DFT results

formula & symmetry & case & method & remark & result \\
\hline
(103)-oriented LaRu2Si2 surface & I4/mmm, #139 & Ru-terminated, with Si beneath & r2SCAN meta-GGA & - & E_surf 1.66 J m⁻² \\
Ag2SnGeS4 & Pmn21, #31 & vacancy on the Ag sublattice (VAg) & DD-RSH-CAM & - & transition level ε(0/1-) measured from the VBM 0.03 eV; transition level ε(0/1-) measured down from the CBM 2.31 eV \\
T-YNbO4 & - & Zr substitutional on Y (ZrY) & r²SCAN with HSE06 band edges & further charges may be stable & transition level ε(1+/0) measured from the VBM 4.37 eV; transition level ε(1+/0) measured down from the CBM 1.08 eV \\
(10-11)-oriented Ba2LaFe3O9 surface & P-3m1, #164 & FeO2-terminated, with LaO, FeO2 and BaO beneath, from the bulk band edges & HSE06 hybrid DFT & - & E_vac − E_CBM 4.64 eV \\
zincblende Si0.5Ge0.5 & F-43m, #216 & germanium divacancy (VGe–VGe), chemically ordered alloy & HSE06 hybrid DFT & v_Ge–v_Ge(-2) can rearrange into a lower defect; a lower state of v_Ge–v_Ge(-2) may be missing; v_Ge(-1) can rearrange into a lower defect & complex binding energy (V_{Ge}[1-] + V_{Ge}[1-] -> (V_{Ge}–V_{Ge})[2-], isolated defects minus complex) 1.65 eV \\
Ni2Sc2O7 & Fd-3m, #227 & F substitutional on O (FO), Wyckoff position 48f (0.34, 0.12, 0.12) & r²SCAN with HSE06 band edges & further charges may be stable & ZPL position for hole capture by a center of charge 0 1.63 eV; relaxation energy for hole capture in charge state 0 0.13 eV; PL band maximum ħω_max for radiative capture of a VBM hole in charge state 0 1.50 eV; PL band width W(300 K) for hole capture by the 0 state 0.20 eV \\
α-Al2O3 & - & Ti-Ca pair (TiAl–CaAl) & PBE0 & - & transition level ε(2+/1+) measured from the VBM 0.70 eV; transition level ε(1+/0) measured from the VBM 1.05 eV; transition level ε(0/1-) measured from the VBM 4.99 eV; transition level ε(1-/2-) measured from the VBM 7.12 eV \\
alpha-Zn3(PO4)2 & C2/c & (11-2) surface, ending in Zn over ZnO2, from the bulk band edges & HSE06 hybrid DFT & - & E_vac − E_CBM 3.04 eV \\